O vacancy near the interface of SiO2 on Si3N4 (model 2), 0.6 Å deep in the a-SiO2 layer measured from interface 1, bonded to 2 Si by HSE06 hybrid DFT (remark: one site in one model; this method missed its lab check; includes rebonding) => mass-weighted structural difference between the equilibrium geometries in charge states +2 and 0 12.9 amu^½ Å
corundum (Al2O3), Ga–H complex (Ga_Al–H_i), total magnetization (μB): 1 for q = -2, 0 for q = -3, metastable minimum for q = -2 by HISS (remark: it has rearranged away from the named sites; the pair isn't bound at some charges) => generalised configuration coordinate offset ΔQ between the -2 and -3 charge states 2.10 amu^½ Å, largest shift in atomic position between the relaxed -2 and -3 charge states 0.27 Å
α-quartz SiO2 (P3221), Hf on Si's site next to interstitial F, net spin 1 μB at charge 0 and 0 μB at charge -1, in a metastable form at charge -1 by HSE06 hybrid DFT => generalised configuration coordinate offset ΔQ between the 0 and -1 charge states 3.83 amu^½ Å, largest shift in atomic position between the relaxed 0 and -1 charge states 0.27 Å
diamond cubic Si (Fd-3m), In on Si's site next to Te on Si's site, net spin 0 μB at charge +1 and 1 μB at charge 0 by r2SCAN meta-GGA (remark: depends on the cell's size) => generalised configuration coordinate offset ΔQ between the +1 and 0 charge states 1.08 amu^½ Å, largest shift in atomic position between the relaxed +1 and 0 charge states 0.06 Å
4H-SiC, O–H complex (O_C–H_i), C k-site, spin moment 1 μB at q = 0, 0 μB at q = -1, not the ground-state structure at q = 0 but a metastable one by DD-r²SCAN => generalised configuration coordinate offset ΔQ between the 0 and -1 charge states 5.47 amu^½ Å, largest shift in atomic position between the relaxed 0 and -1 charge states 0.95 Å
interstitial hydrogen close to the interface of a-Al2O3 on 1L MoS2, site in a-Al2O3 at 0.4 Å from interface no. 1, bound to 1 O in the +1 state and to 1 S in the -1 state by HSE06+D3(BJ) (remark: one site in one model; one charge is only metastable; this method missed its lab check; includes rebonding) => mass-weighted structural difference between the equilibrium geometries in charge states +1 and -1 7.7 amu^½ Å
zinc-blende GaP (F-43m), Sn on P's site, net spin 1 μB at charge 0 and 0 μB at charge -1 by HSE06 hybrid DFT => generalised configuration coordinate offset ΔQ between the 0 and -1 charge states 1.95 amu^½ Å, largest shift in atomic position between the relaxed 0 and -1 charge states 0.11 Å
N replacing O near the interface of an amorphous Al2O3 layer on amorphous InGaZnO4, 2.6 Å deep in the a-Al2O3 layer measured from interface 2, bonded to 2 Al by HSE06 hybrid DFT (remark: one site in one model; its depth differs with its charge; this method missed its lab check; includes rebonding) => mass-weighted structural difference between the equilibrium geometries in charge states +1 and 0 8.5 amu^½ Å
wurtzite GaN (P63mc), Ca–P complex (CaGa–PN), total magnetization (μB): 0 for q = +3, 1 for q = +2, metastable minimum for q = +2 by r2SCAN meta-GGA (remark: it has rearranged away from the named sites; one charge is never the lowest (negative U); the same atoms are lower as another defect) => generalised configuration coordinate offset ΔQ between the +3 and +2 charge states 8.64 amu^½ Å, largest shift in atomic position between the relaxed +3 and +2 charge states 0.78 Å
rutile TiO2 (P42/mnm), Ru on Ti's site, net spin 2 μB at charge +2 and 3 μB at charge +1 by HSE06 hybrid DFT (remark: depends on the cell's size) => generalised configuration coordinate offset ΔQ between the +2 and +1 charge states 2.62 amu^½ Å, largest shift in atomic position between the relaxed +2 and +1 charge states 0.12 Å
zincite (ZnO), Mo on the Zn site (MoZn), spin state with total moment 0 μB for defect charge +4 and 1 μB for defect charge +3 by r2SCAN meta-GGA (remark: an unsure charge correction; one charge would lose its carrier to a band) => generalised configuration coordinate offset ΔQ between the +4 and +3 charge states 3.19 amu^½ Å, largest shift in atomic position between the relaxed +4 and +3 charge states 0.15 Å
ordered Hf0.5Zr0.5O2 (Pc), vacancy–H complex (V_O–H_i), O position, neighbour shell 1 Hf + 2 Zr averaging 2.11 Å, spin moment 0 μB at q = +1, 1 μB at q = 0 by DD-r²SCAN (remark: one charge is never the lowest (negative U)) => generalised configuration coordinate offset ΔQ between the +1 and 0 charge states 2.23 amu^½ Å, largest shift in atomic position between the relaxed +1 and 0 charge states 0.18 Å